[r2SCAN+rVV10] free-standing (100) slab of polar orthorhombic (Pca21) Hf₀.₅Zr₀.₅O₂ with 6 cation layers, polar axis c, Hf and Zr in alternate planes, with 1 HF taken up on each face per 26 Å² cell (remark: not checked against measurements; sensitive to the arrangement of H; the k-mesh can miss a band edge): ionization potential of the positively poled surface = 7.78 eV, VBM depth below the vacuum level of the negative polar face = 8.00 eV, Eea (positively polarised face) = 3.35 eV, EA of the negatively polarized surface = 3.57 eV, theoretical energy gap (counting any surface states) = 4.44 eV
[HSE06 on r2SCAN+rVV10 geometries] substrate-free HfO₂ film 8 cation layers thick, cut parallel to the (-101) plane of the monoclinic P21/c crystal, in-plane lattice relaxed, with areas as cut, bare (remark: this method missed its lab check; the k-mesh can miss a band edge): ionisation potential from the bulk valence band maximum averaged over the two faces = 7.82 eV
[one-shot HSE06 on r2SCAN+rVV10 orbitals and geometries] substrate-free ZrO₂ film 3 cation layers thick, cut parallel to the (111) plane of the monoclinic P21/c crystal, with 4 × (O replaced by 2 F) on each face per 49 Å² cell (remark: this method missed its lab check; the k-mesh can miss a band edge): ionisation potential from the bulk valence band maximum averaged over the two faces = 10.32 eV